formula, symmetry, case, functional, remark, electron effective mass [electron masses]
BeZnS2, I-42d, -, HSE06, -, 0.38
Br1 Cl1 I2 Rb2, P-1, superlattice with a 2 + 2 repeat, r2SCAN, -, 0.94
CaPb2Br6 (calcium lead bromide), C2/m, -, r²SCAN+rVV10, -, 0.55
BeAgVO4, I-4, -, LDA, -, 1.74
Y2In2AlN5 (yttrium indium aluminum nitride), R-3m, -, LDA, -, 0.38
As1 Ba1 Fe1 O6, P312, -, r²SCAN+rVV10, not the ground state, 1.28
BaTiN2 (barium titanium nitride), P4/nmm, -, WC, doubtful, 0.22
Rb2Cd2SnTe4, C2/m, -, r2SCAN, doubtful, 0.36
As1 F3 O4 Sn3, R3, -, WC, -, 0.89
Pb2ZnSn3Se6 (lead zinc tin selenide), C2/m, -, PBEsol, doubtful, 0.14
AgMn2TlTe4 (silver manganese thallium telluride), I-42m, -, PBEsol, -, 0.61
NaSr2InBr6 (sodium strontium indium bromide), R3, -, r2SCAN, -, 0.93
In5As3S3, Pmm2, -, r2SCAN, -, 0.10
PbCdSe2, P3m1, -, LDA, doubtful, 0.35
B2 Ga1 P2 Sb1, P3m1, -, AK13, -, 0.26
Mg1 Na2 P4 Rb2 Zn3, Fmm2, -, PBEsol, -, 0.12
InGa2Al2N5 (indium gallium aluminum nitride), Cm, -, PBEsol, -, 0.20
Br4 Cl2 Te1 Tl2, I4/m, -, HSE06, -, 0.62
Na2TiSe3 (sodium titanium selenide), Imm2, -, PBEsol, doubtful, 2.12
Br2 I1 Na1, P6_3/mmc, -, LDA, -, 0.35
Bi2 S2 Sb2 Se3 Te1, Cm, -, rVV10, -, 0.94
KRb3Tl2I6 (potassium rubidium thallium iodide), C2, -, PBEsol, doubtful, 0.42
YGaAl2N4 (yttrium gallium aluminum nitride), P-42m, -, AM05, -, 0.23
Se4 Te1 Zn5, R3m, -, PBEsol+D3(BJ)+U, -, 0.10
Al1 P1 S1 Se3, P1, -, HSE06, -, 0.68
NaRbSeO4, I-4, -, TASK, -, 0.97
Ca4Se2BrCl3, Cm, -, PBEsol, doubtful, 0.65
At2 Cs1 K1 Se6, R3, -, PBEsol, -, 0.52
N2 P1 Tl1, Fd-3m, -, GAM, -, 0.26
K3AlP2 (potassium aluminum phosphide), Ibam, -, r2SCAN, -, 0.25
RbCdGaBr6 (rubidium cadmium gallium bromide), P312, -, LDA, -, 0.49
BeMgSe2 (beryllium magnesium selenide), P-4m2, -, WC, -, 0.27